Calculated properties

formula & space group & system & theory & remark & result \\
\hline
rocksalt MgO & - & N–H defect pair (N$_{O}$–H$_{i}$), charge +1, Cs but nearly C3v symmetry, atom: the defect's N, with 1 H and 6 Mg as neighbours & DFT-r2SCAN & - & single-atom (Einstein) wavenumber (stiffest axis, with all other atoms held) 948 cm-1; single-atom (Einstein) wavenumber (middle axis, with all other atoms held) 437 cm-1; single-atom (Einstein) wavenumber (softest axis, with all other atoms held) 397 cm-1 \\
polar Pca2₁ phase of Hf$_{0.5}$Zr$_{0.5}$O$_2$ doped with N on 3.12% of anion sites and compensated by vacancies on 1.56% of O sites & - & epitaxially strained to the (111) plane of the polar phase at -2% biaxial strain, in its own lowest-energy orientation, single Hf$_{16}$Zr$_{16}$O$_{61}$N$_2$ SQS & DFT (LDA) & not checked against measurements & shortest edge of the pseudocubic cell 4.976 Å; middle edge of the pseudocubic cell 4.999 Å; longest edge of the pseudocubic cell 5.155 Å \\
Co_Ni at the (011) twin boundary of MnP-type NiSi & - & Ni substitutional site, 2.7 Å off the boundary plane, 1 solute/0.66 nm² & DFT-r2SCAN & not checked against measurements & segregation energy from a substitutional site in bulk NiSi (negative if bound) 0.01 eV \\
aqueous-phase oxidation of SiHF$_2$-SiH$_3$ (a model cluster for silicon) by ClO⁻ at the Si-Si bond & - & extra explicit H2O: 3, etchant: 1 mol/L, path: alternative to lowest found, mechanism: multistep oxidation & r²SCAN-D4/SMD//B3LYP-D4 & this method missed its lab check; rough, as a constrained structure stands in for a saddle; only the oxidant's O transfer was searched, and its Cl transfer may be much faster & Gibbs energy barrier at 25 °C (largest rise from the reactants or any minimum reached first) 48.0 kJ/mol \\
ZB GaAs & - & Be–Se defect pair (BeGa–SeAs), charge 0, atom: Be with 3 As at 2.28 Å and 1 Se at 2.39 Å, part of the defect & r²SCAN ΔSCF & such values missed their lab check, which had only other elements; one k-point can split like atoms by about 0.3 eV & core-level Be 1s binding-energy shift (relative to Be on Ga's site at charge -1) 0.70 eV \\
hydroxylated α-Al2O3(0001), with 5.1 terminal OH and 5.1 bridging OH per nm² & - & etch step *Al + *OH + HCl(g) → *Al-Cl + H2O(g) (HCl turning OH into H2O), 1.37 nm² cell & RPBE//r²SCAN+rVV10 & not checked against measurements & reaction energy (from the separated reactants to the separated products) -0.28 eV; reaction energy (from the separated reactants to the adsorbed products, before desorption) -0.42 eV; desorption energy of the gaseous product 0.13 eV \\
zincblende Si$_{0.5}$Ge$_{0.5}$ & F-43m & B–vacancy defect pair (BSi–VSi), atomically ordered alloy, net magnetization 0 μB/cell (q = +1), 1 μB/cell (q = 0) & DD-r²SCAN & the same atoms are lower as another defect & mass-weighted displacement ΔQ between the charge states (+1/0) 3.18 amu^½ Å; largest displacement of an atom between the charge states (+1/0) 0.21 Å \\
amorphous In-Ga-Zn oxide (In:Ga:Zn = 1:4:1) & - & Ga atom (bonded to 4 O; to 5 O without the defect; 2.33 Å from the defect) at interstitial H (charge -1; as a hydroxyl; nearest metals Ga at 2.3 Å, Ga at 2.5 Å, Ga at 2.5 Å, Ga at 2.9 Å and In at 3.3 Å) & DFT-r2SCAN & not checked against measurements; a learned potential made the glass; metals trap two of the electrons, and in HSE06 such forms are almost never as stable as charge +1; includes a lasting rearrangement of the glass; without the cell's charged background, about 0.2 eV higher per unit of positive charge; with the core hole its sign may differ & initial-state Ga 1s binding-energy shift (relative to its element's mean in the defect-free film) -0.15 eV; initial-state Ga 1s binding-energy shift (relative to the same atom without the defect) -0.19 eV \\
F-43m BP with [Si_B] = 2.7×10²¹ cm⁻³ (6.25% of B sites) & - & non-SOC calculation, ordered array of neutral impurities, host at its undoped r2SCAN lattice constants & LAK on r²SCAN geometries & the same calculation in HSE06 missed its lab check & calculated change in the band gap on doping (between the host-like band edges) -0.131 eV \\
a-In$_2$O$_3$ & - & In atom (bonded to 6 O; 2.71 Å from the defect) at interstitial H (charge +1; as a hydroxyl; nearest metals In at 2.7 Å, In at 2.7 Å, In at 2.7 Å, In at 3.2 Å and In at 3.8 Å) & DFT-r2SCAN & such values missed their lab check, which had only other elements; a learned potential made the glass; the structure isn't a minimum in HSE06 & quadrupole coupling C_Q of ¹¹⁵In 146 MHz; field-gradient asymmetry η 0.80 \\
KTaO3 & Pm-3m & cubic perovskite structure, in tension along [111], other stresses relaxed & DFT-r2SCAN & run without spin, though a magnetic state lies lower at the highest stress; past the first instability in r2SCAN & distance between the K-O neighbours that the load stretches most (at 45% tensile strain) 3.672 Å; distance between the K-O neighbours that the load stretches most (at 47.5% tensile strain) 3.724 Å; distance between the K-O neighbours that the load stretches most (at 50% tensile strain) 3.776 Å; distance between the K-O neighbours that the load stretches most (at 52.5% tensile strain) 3.828 Å; distance between the K-O neighbours that the load stretches most (at 55% tensile strain) 3.880 Å; distance between the K-O neighbours that the load stretches most (at 57.5% tensile strain) 3.931 Å \\
Rh & Fm-3m & cleavage along a (111) plane decorated with O interstitials, O areal density 4.0 nm⁻², i.e. 1 per 4 in-plane primitive cells, uncharged cell, interlayer spacing 2.19 Å at the cut & DFT-r2SCAN & not checked against measurements; r2SCAN probably overstates the clean faces' magnetism & change in the rigid work of separation per O atom (from the pure crystal's) -2.41 eV; peak traction (in rigid separation) 26.5 GPa; relative change in the peak traction (from the pure crystal's) -23.1 % \\
ZrSiO$_4$ & I4$_1$/amd & N–vacancy defect pair (NO–VO), charge +2, spin 1/2, about Cs symmetry, nucleus: Zr with 6 O at 2.05 to 2.33 Å and 1 N at 2.23 Å, 2.23 Å from the atom with the most spin & DFT-HSE06 & the isotropic part lacks core polarization & axial ⁹¹Zr hyperfine coupling b (A∥ = a + 2b) 1.11 MHz \\
NH2 adsorbed on α-cristobalite SiO2(101) with 4.9 Cl per nm² & - & coverage 0.61 per nm², reacted: its N on 1 Si, Cl came loose from the slab, and in the surface 1 Si-Cl bond opened & r²SCAN+rVV10 & not checked against measurements; other products may be lower & reactive adsorption energy from the gas (negative if exothermic) -0.77 eV \\
monoclinic (P21/c) ZrO2 with Tb on 12.5% of the cation sites and compensating vacancies on 3.12% of the O sites & - & stress-free, one quasi-random Zr28Tb4O62 cell & DFT-PBEsol & - & mean static permittivity (at fixed strain) 20.4; lowest principal static permittivity (at fixed strain) 17.5; middle principal static permittivity (at fixed strain) 20.9; highest principal static permittivity (at fixed strain) 22.8 \\
4H-SiC & P63mc & Ga on Si's site next to Mg on Si's site, 4H polytype, charge 0, Cs symmetry, local vibrational mode: the highest of 3, mostly of atoms other than the defect's Mg, in a phonon gap & DFT-r2SCAN & its lab check passed, but had no case like this & harmonic wavenumber 665 cm-1; harmonic wavenumber (²⁶Mg in place of ²⁴Mg at the defect's Mg) 663 cm-1; harmonic wavenumber (¹³C in place of ¹²C at a C 2.10 Å from the defect's Mg) 651 cm-1 \\